Computed values

[r²SCAN+rVV10 on rescaled r²SCAN geometries] titanium disilicide (Fddd), He at an interstitial site (He_i), p(He) = 1 bar, compound formation neglected (remark: not checked against measurements): log10 of the equilibrium concentration of dissolved He in atoms per host atom at 100 °C = -60.3, log10 of the equilibrium concentration of dissolved He in atoms per host atom at 400 °C = -36.0, log10 of the equilibrium concentration of dissolved He in atoms per host atom at 800 °C = -24.8
[r²SCAN with HSE06 band edges + a polaron self-interaction correction] m-zirconium oxide, Al at an interstitial site (Al_i) (remark: a lower state may be missing; a charge may not be stable; such peaks were too low in GaN): vertical emission energy for radiative hole capture by the +2 state = 3.27 eV
[CCSD(T)//PBE0-D3(BJ)] gas-phase reaction SiBr3N(CH3)2 → CH3NCH2 + SiHBr3 (remark: not checked against measurements): enthalpy of reaction at 298 K = 164.6 kJ mol⁻¹
[ωB97X-D3(BJ)] gaseous TaF2, name: tantalum difluoride (remark: a ground state's spin is unsure): Ta Hirshfeld charge = 0.52 e, Hirshfeld charge on each F atom = -0.26 e, Hirshfeld spin population ρ_spin(Ta) = 2.98, Hirshfeld spin population per F atom = 0.01
[r²SCAN] zinc-blende GaAs (F-43m), As on Ga's site next to interstitial H, charge +1: average partial charge from Bader analysis of 3 gallium atoms 4.8 Å away from the defect center = 0.67 e
[r²SCAN+rVV10] N2 adsorbed on H-terminated Ge(100)-(2×1) with one H per dimer atom, molecular adsorption, coverage 0.78 nm⁻²: closest nonbonded contact between adsorbate N and surface Ge = 3.70 Å, maximum change in N–N bond length upon adsorption = 0.001 Å
[ωB97M-V//r²SCAN+rVV10] otherwise H-covered Si(001)-2×1, reaction SiHCl3(g) → SiHCl2* + Cl* (dissociative adsorption; SiHCl2 goes to the C atom and Cl to the Si atom) at the two atoms of one dimer (bare Si and bare C), 2.36 nm² cell (remark: not checked against measurements): adsorption energy prior to reaction, negative for binding = -0.51 eV, reaction energy from separated reactants to product = -2.82 eV
[PBE0-D3(BJ) on r²SCAN+rVV10 geometries] hydrogenated amorphous silicon carbonitride (SiCN:H) with 21% H (modelled as Si46N32C26H28), one H2O molecule (remark: not checked against measurements; the glass is a bond-switching model; for the intact gas, which may also react with the glass): solution energy E_sol at the lowest-energy site (gas-phase reference, negative = bound, median over 5 simulation cells) = -0.70 eV
[ωB97X-D3(BJ)] gaseous PCl2(NCO), name: dichloro(isocyanato)phosphine: P Hirshfeld charge = 0.28 e, Hirshfeld charge on each Cl atom = -0.08 e, Hirshfeld charge on the isocyanato ligand = -0.12 e
[harmonic transition-state theory on RPBE//rev-vdW-DF2] CH3CH2CH3(ads) → CH3CH2CH2(ads) + H(ads) on the Rh(111) surface: log10 of the reverse rate constant in s⁻¹ at 300 °C, per site at unit coverages = 10.1, log10 of the reaction probability per gas-surface collision at 300 °C = -12.1
[rev-vdW-DF2] MoF5 on Si-terminated Mo3Si(110) (remark: some starts fell apart, so it may be short-lived): nearest-neighbor distance from adsorbate Mo to surface Mo = 2.52 Å, shortest adsorbate-to-substrate Mo–Si bond distance = 2.87 Å, shortest adsorbate-to-substrate F–Mo bond distance = 2.13 Å, shortest adsorbate-to-substrate F–Si bond distance = 1.72 Å, maximum Mo-F bond length within the adsorbate = 2.22 Å
[HSE06 ΔSCF on r²SCAN geometries] quartz (silicon dioxide) (P3_221), F at an interstitial site adjacent to a F dopant on an O site (F_i–F_O), charge 0, atom: Si with 1 F at 1.59 Å and 3 O at 1.60 Å, 1.6 Å from the defect (remark: such values missed their lab check; the frozen core may make Si's shifts 10 to 20% too large): Si 2p XPS chemical shift relative to the defect-free host = 0.40 eV